Simulation summary

Within ωB97M-V/SMD//B3LYP-D4, the first intermediate in the aqueous cleavage of the Si-Si bond of Si(OH)F-Si on an edge of a ten-atom cage cut from silicon and capped with H, as on a (100) face (a cluster model of silicon) by HF2⁻ (3 further explicit waters, etchant at 1 mol/L, associative path; at this point: adduct) is found to have a Si-Si Wiberg bond order (bond to the leaving group) of 0.90, an intrinsic atomic orbital charge on the central Si of 1.21 e and an intrinsic atomic orbital charge on the leaving Si of -0.02 e.
Within r2SCAN+rVV10, GaN with 12.5% cation-site Sc doping in the layered-hexagonal (h-BN-type) phase, layers held planar (0 GPa, Ga42Sc6N48 quasirandom supercell, single configuration) is found to have a volume per cation site of 22.61 Å³ and a c/a ratio of 1.378.
A B_O center in α-Al2O3 (space group R-3c) was studied in DD-RSH-CAM (remark: a charge may not be stable; the host's gap may be too wide), where its transition level above valence band (+1/0) equals 6.08 eV, its transition level below conduction band (+1/0) equals 3.90 eV, its transition level above valence band (0/-1) equals 6.19 eV and its transition level below conduction band (0/-1) equals 3.79 eV.
Within HSE06 on r2SCAN geometries, a Zn atom (bonded to 4 O; 2.69 Å from the defect) at an O vacancy (charge +2; the missing O was bonded to 1 In and 2 Ga; nearest metals Ga at 2.4 Å, Zn at 2.7 Å, Ga at 2.7 Å, In at 2.8 Å and Zn at 2.8 Å) in amorphous InGaZnO4 generated with a cooling rate of 3 K/ps (remark: such values missed their lab check; a learned potential made the glass) is found to have a quadrupole coupling C_Q of ⁶⁷Zn of 32.2 MHz.